With PBEsol on r2SCAN geometries, we obtain for vacancy-assisted In migration in ScAl (Pm-3m, No. 221) (starting from In on Sc's site and a vacancy of Sc, whose lowest pair has In moved to Al's site) (remark: not checked against measurements; the whole cell distorts, so it may depend on the cell's size; an upper bound; activation energies built on it missed their lab check) a 3D migration barrier of 1.72 eV and a highest transition-state energy among the impurity hops, referenced to the ground-state impurity–vacancy complex of 1.22 eV.
With HSE06 ΔSCF on r2SCAN+rVV10 geometries, we obtain for a surface Zn atom (bonded to 4 O; 1.4 Å below the adsorbate-free surface's top heavy atom) beside intact adsorbed ZnEt2 on (0001) face of wurtzite-structure ZnO after hydroxylation, carrying 5.6 OH bridges per nm² (coverage 0.92 per nm²) (remark: its lab check passed, but had no case like this; the slab has an unscreened polarization field; the slab's own field lowers the top's lines by roughly 0.2 eV against the substrate's; its calibration, in a metal, may not carry over; at best metastable, as a reacted form is lower; a bond of the surface opens) a Zn 2p3/2 binding energy (referenced to the vacuum level of the adsorbate-free surface, calibrated to one measured line) of 1024.59 eV.
Calculations on CoAl (cobalt monoaluminide) (Pm-3m, No. 221) (under a constant hydrostatic pressure of 4 GPa, in shear on (110) along [001], other stresses relaxed, stress and strain counted from the hydrostatic state) with r2SCAN (remark: run without spin, though a magnetic state lies lower at the highest stress) yield an enthalpy per atom relative to the unsheared state at a shear strain of 21% of 222.8 meV atom⁻¹, an enthalpy per atom relative to the unsheared state at a shear strain of 24.5% of 287.0 meV atom⁻¹, an enthalpy per atom relative to the unsheared state at a shear strain of 28% of 353.4 meV atom⁻¹, an enthalpy per atom relative to the unsheared state at a shear strain of 31.5% of 419.9 meV atom⁻¹ and an enthalpy per atom relative to the unsheared state at a shear strain of 35% of 485.4 meV atom⁻¹.
Calculations on the wet-etch step in which aqueous H3O⁺ breaks the Si-Cl bond of Si(SiH3)3-Cl (a model cluster for silicon previously etched with a halogen) by acid hydrolysis (1 further explicit water, etchant at 1 mol/L, direct path with no adduct) with DLPNO-CCSD(T)/CBS//B3LYP-D4 plus ωB97M-V/SMD solvation (remark: this method missed its lab check; with so few waters the separated reactants lie too high, so the etchant seems too reactive) yield a reactant-complex free energy at 25 °C, referenced to the free reactants of 36.9 kJ/mol.
Calculations on an N atom (bonded to 1 N at 1.34 Å and 3 Ti at 2.03 to 2.08 Å; 2.5 Å from the defect's centre; 0.4 Å into the electrode from the electrode's outer plane) at interstitial F (2.4 Å into the electrode from the electrode's outer plane) in a stack of monoclinic ZrO2(010) between TiN(001) electrodes with 5.5 more O per nm² with PBEsol ΔSCF on r2SCAN geometries (remark: atoms' shifts narrowly missed their lab check; one small model of the interface; includes a wider rearrangement of the stack; atoms move off their sites) yield a Fermi-level-referenced N 1s binding energy (calibrated with one measured line) of 397.89 eV, a shift in the nitrogen 1s binding energy from its average in the interior of the electrode in the structure without the defect of 0.49 eV, a nitrogen 1s chemical shift excluding final-state screening, referred to the average photoemission line inside the electrode when the defect is not present of 0.28 eV and a core-hole relaxation part of the N 1s chemical shift with respect to the average line inside the electrode in the pristine structure of 0.21 eV.
With r2SCAN, we obtain for an O atom (bonded to 3 In and 1 Zn at 2.02 to 2.26 Å) in a-InZnO (In:Zn = 1:2) (defect-free, quenched sample 3) (remark: such values missed their lab check; a learned potential made the glass) a nuclear quadrupole coupling constant C_Q of ¹⁷O of -2.71 MHz and an EFG asymmetry parameter η of 0.57.
With r2SCAN, we obtain for a W–O defect pair (W_In–O_i) in cubic indium sesquioxide (charge +1, C1 symmetry) a length of the defect's O-W bond of 1.827 angstrom and a net spin magnetic moment of 0 μ_B.
With RPBE on rescaled r2SCAN geometries, we obtain for cleavage through a sheet of Ag on Ru sites in the (0001) plane of Ru (elemental ruthenium) (P6_3/mmc, No. 194) (3.95 Ag per nm² or 1 per 4 primitive cells of the plane, neutral cell, cut between atomic planes 2.13 Å apart) (remark: the same calculation in r2SCAN missed its lab check) a change in relaxed work of separation per Ag atom (bulk-to-surface segregation energy, negative if embrittling) of -1.74 eV and a relative change in relaxed work of separation with respect to the pure crystal of -22.1 %.
Calculations on structurally amorphous Ru35W65 (melt-quenched) with PBEsol (remark: one sample is partly crystalline; a learned potential made the glass) yield a minimum Ru–Ru nearest-neighbour separation of 2.43 angstrom, a shortest Ru–W distance of 2.40 angstrom and a minimum W–W nearest-neighbour separation of 2.44 angstrom.
With r2SCAN, we obtain for vacancy-assisted Ge migration in HfC (hafnium(IV) carbide) (Fm-3m, No. 225) (on C's site, paired with a vacancy of C) (remark: not checked against measurements) a solute–vacancy binding enthalpy at 0 K (positive when the pair is bound) of 0.13 eV.
With r2SCAN on r2SCAN+rVV10 geometries, we obtain for a surface Ge atom (bonded to H and 3 Ge; 2.8 Å below the adsorbate-free surface's top heavy atom) beside reacted F2 (split into 2 × F (on Si)) on Si0.5Ge0.5(100), with OH on each dimer's Si and H on its Ge, on alternate sides of the row (coverage 0.82 per nm²) (remark: one random arrangement of the alloy; other products may be lower) a ground-state partial charge on Ge from Bader analysis of 0.27 e and a QTAIM charge of Ge in the presence of the core hole, including the hole's charge of -0.02 e.
With rev-vdW-DF2 with spin-orbit coupling, we obtain for a bilayer of SnSSe (S-Sn-Se from the bottom) on ZrS2 in AbC AcB stacking (sites lettered from the bottom, anions in capitals, strained to a common lattice) (remark: not checked against measurements) a valence band maximum at the Γ point with respect to the top-surface vacuum level of -5.869 eV, a layer-resolved VBM weight (layer 1, numbered bottom to top) of 0.00 %, a layer-resolved VBM weight (layer 2, numbered bottom to top) of 100 %, a CBM at M vs. vacuum (top surface) of -5.249 eV, a layer-resolved CBM weight (layer 1, numbered bottom to top) of 3 % and a layer-resolved CBM weight (layer 2, numbered bottom to top) of 97 %.
Calculations on a surface O atom (bonded to 3 Hf, and to Mo of the adsorbate; 1.3 Å below the adsorbate-free surface's top heavy atom) beside intact adsorbed MoO2Cl2 on hydroxylated monoclinic HfO2(-111), with 2.3 terminal OH, 2.3 bridging OH and 2.3 H2O per nm² (coverage 0.76 per nm²) with PBEsol ΔSCF on r2SCAN+rVV10 geometries (remark: its lab check passed, but had no case like this; a bond of the surface opens) yield an O 1s binding energy (referenced to the vacuum level of the adsorbate-free surface, calibrated to one measured line) of 535.67 eV and an O 1s binding energy shift relative to the substrate peak of 0.78 eV.
Calculations on cleavage of the boron–nitrogen bond of B(NH2)(OH)-NHB(NH2)2, a cluster model of BN, by water in aqueous solution (3 further explicit waters, in pure water, associative path) with PBE0-D3(BJ)/SMD//B3LYP-D4 (remark: this method missed its lab check) yield a reactant-complex free energy at 25 °C, referenced to the free reactants of 11.1 kJ/mol, a ΔG(INT1, adduct) at 25 °C relative to separated reactants of 71.1 kJ/mol, a Gibbs free energy of TS2 (3 H transfers) relative to the separated reactants at 25 °C of 72.2 kJ/mol, a Gibbs energy ΔG of the 2nd intermediate (addition complex) relative to the infinitely separated reactants at 25 °C of 5.4 kJ/mol, a Gibbs free energy of the third intermediate (adduct) relative to the separated reactants at 25 °C of 24.6 kJ/mol and a G_rel of the 4th TS (H transfer, 25 °C, zero at separated reactants) of 22.9 kJ/mol.
With DD-PBE0 on HSE06 geometries, we obtain for Hf on Al's site next to Mg on Al's site in α-Al2O3 (R-3c) (charge +1, spin 1/2, about C1 symmetry, nucleus: Al with 6 O at 1.85 to 1.95 Å, 3.28 Å from the atom with the most spin) (remark: the sign means little, as η is near 1) an aluminum-27 nuclear quadrupole coupling eQV_zz/h of 1.95 MHz.
With RPBE on r2SCAN geometries, we obtain for Li migration by the vacancy mechanism in RhAl (Pm-3m) (on Rh's site, paired with a vacancy of Rh, rich limits set by the pure elements or spontaneous vacancies, ignoring other compounds) (remark: the same calculation in r2SCAN missed its lab check; an upper bound; diffusion in real samples may be far faster) a Rh-rich activation energy for diffusion via equilibrium vacancies of 4.70 eV and an Al-rich activation energy for diffusion via equilibrium vacancies of 3.12 eV.